Simulation summary

monoclinic ordered In0.25Ga0.75Se (P21/m), 2D form, 3 layers; r2SCAN+D3(BJ); average nearest-neighbor distance 2.473 Å; thickness excluding van der Waals radii 21.32 Å; average interlayer distance d 8.145 Å